Simulation summary

tetragonal HfSeTa (P4/nmm, no. 129), two-dimensional (2D) nanosheet, 3-layer by vdW-DF3-opt2 => density of states within about 0.2 eV of the Fermi energy 0.608 states/eV per atom